First-principles data

compound & space group & system & functional & remark & direction-averaged ordinary low-field Hall coefficient RH at 295 K (negative for electrons) [×10⁻¹⁰ m³/C] \\
\hline
monoclinic As6Cd2La3 & C2/m, #12 & r2SCAN structure, axes b < c < a & r²SCAN + Boltzmann transport with a constant relaxation time & this method missed its lab check on Hall coefficients for a constant mean free path; the mean Hall coefficient's sign depends on the scattering that is assumed; so anisotropic that a polycrystal's value can lie far from the mean; numerically unsure, as it hardly conducts in one direction & 1.57 \\